Simulation summary

Cu4TiTe4 (P-43m, no. 215), temperature: 300, mass of: Te, mass: 79.0 by Boltzmann equation in r²SCAN, with Te's mass set to 79 => directionally averaged κ_L at 300 K from the r2SCAN phonon BTE with one element's mass altered 5.10 W m⁻¹ K⁻¹, largest principal value of the r2SCAN BTE lattice thermal conductivity tensor at 300 K with the mass of one element artificially altered 5.10 W m⁻¹ K⁻¹, κ_lat along the lowest-conductivity axis (T = 300 K, BTE, r²SCAN, mass of one atomic species changed) 5.10 W m⁻¹ K⁻¹, ratio of maximum to minimum directional lattice thermal conductivity at 300 K from the Boltzmann transport equation with r2SCAN and an altered atomic mass for one element 1.00, isotopically pure average lattice thermal conductivity at 300 K (r2SCAN, BTE, one element's mass changed) 5.13 W m⁻¹ K⁻¹, average frequency-normalised phonon broadening at 300 K from Boltzmann transport in r2SCAN with a modified mass for one element 1.9 %
BaCaNb4O8 (P21/m), temperature: 300, mass of: Ba, mass: 40.1 by Boltzmann equation in r²SCAN, with Ba's mass set to 40.1 => directionally averaged κ_L at 300 K from the r2SCAN phonon BTE with one element's mass altered 22.40 W m⁻¹ K⁻¹, largest principal value of the r2SCAN BTE lattice thermal conductivity tensor at 300 K with the mass of one element artificially altered 30.46 W m⁻¹ K⁻¹, κ_lat along the lowest-conductivity axis (T = 300 K, BTE, r²SCAN, mass of one atomic species changed) 8.96 W m⁻¹ K⁻¹, ratio of maximum to minimum directional lattice thermal conductivity at 300 K from the Boltzmann transport equation with r2SCAN and an altered atomic mass for one element 3.40, isotopically pure average lattice thermal conductivity at 300 K (r2SCAN, BTE, one element's mass changed) 22.57 W m⁻¹ K⁻¹, average frequency-normalised phonon broadening at 300 K from Boltzmann transport in r2SCAN with a modified mass for one element 0.5 %
spinel MgRh2O4, temperature: 300, grain: 20, mass of: Mg, mass: 65.4 by Boltzmann equation in r²SCAN, with Mg's mass set to 65.4 => directionally averaged κ_L at 300 K from the r2SCAN phonon BTE with one element's mass altered 49.43 W m⁻¹ K⁻¹, largest principal value of the r2SCAN BTE lattice thermal conductivity tensor at 300 K with the mass of one element artificially altered 49.43 W m⁻¹ K⁻¹, κ_lat along the lowest-conductivity axis (T = 300 K, BTE, r²SCAN, mass of one atomic species changed) 49.43 W m⁻¹ K⁻¹, ratio of maximum to minimum directional lattice thermal conductivity at 300 K from the Boltzmann transport equation with r2SCAN and an altered atomic mass for one element 1.00, isotopically pure average lattice thermal conductivity at 300 K (r2SCAN, BTE, one element's mass changed) 52.84 W m⁻¹ K⁻¹, average frequency-normalised phonon broadening at 300 K from Boltzmann transport in r2SCAN with a modified mass for one element 0.3 %
delafossite CuRhO2 (R-3m), temperature: 300, mass of: O, mass: 32.0 by Boltzmann equation in r²SCAN, with O's mass set to 32 => directionally averaged κ_L at 300 K from the r2SCAN phonon BTE with one element's mass altered 59.34 W m⁻¹ K⁻¹, largest principal value of the r2SCAN BTE lattice thermal conductivity tensor at 300 K with the mass of one element artificially altered 60.47 W m⁻¹ K⁻¹, κ_lat along the lowest-conductivity axis (T = 300 K, BTE, r²SCAN, mass of one atomic species changed) 57.08 W m⁻¹ K⁻¹, ratio of maximum to minimum directional lattice thermal conductivity at 300 K from the Boltzmann transport equation with r2SCAN and an altered atomic mass for one element 1.06, isotopically pure average lattice thermal conductivity at 300 K (r2SCAN, BTE, one element's mass changed) 60.41 W m⁻¹ K⁻¹, average frequency-normalised phonon broadening at 300 K from Boltzmann transport in r2SCAN with a modified mass for one element 0.7 %
Tl2Ge2Se5 (C2/c, no. 15), temperature: 300, mass of: Tl, mass: 132.9 by Boltzmann equation in r²SCAN+rVV10, with Tl's mass set to 132.9 => directionally averaged κ_L at 300 K from the r2SCAN phonon BTE with one element's mass altered 0.33 W m⁻¹ K⁻¹, largest principal value of the r2SCAN BTE lattice thermal conductivity tensor at 300 K with the mass of one element artificially altered 0.37 W m⁻¹ K⁻¹, κ_lat along the lowest-conductivity axis (T = 300 K, BTE, r²SCAN, mass of one atomic species changed) 0.29 W m⁻¹ K⁻¹, ratio of maximum to minimum directional lattice thermal conductivity at 300 K from the Boltzmann transport equation with r2SCAN and an altered atomic mass for one element 1.27, isotopically pure average lattice thermal conductivity at 300 K (r2SCAN, BTE, one element's mass changed) 0.33 W m⁻¹ K⁻¹, average frequency-normalised phonon broadening at 300 K from Boltzmann transport in r2SCAN with a modified mass for one element 3.8 %